Calculated properties

According to DFT (r2SCAN), the Si–C complex (Si_Hf–C_O) in ordered Hf0.5Zr0.5O2 (space group No. 7) (polar orthorhombic phase, Hf and Zr in alternate (001) planes, charge +4, at a 4-fold site of O, C1 symmetry, local vibrational mode: the 4th highest of 5) has a share of the mode's kinetic energy (on an O 1.75 Å from the defect's Si) of 0.02.

According to DFT (r2SCAN), the H–vacancy complex (H_i–V_In) in InGaZnO4 (space group No. 10) (Ga and Zn ordered in rows, charge -2, Cs symmetry, local vibrational mode: the highest of 3, mainly a stretch of O-H) has a share of the mode's kinetic energy (on the defect's H) of 0.94 and a share of the mode's kinetic energy (on an O 0.98 Å from the defect's H) of 0.06.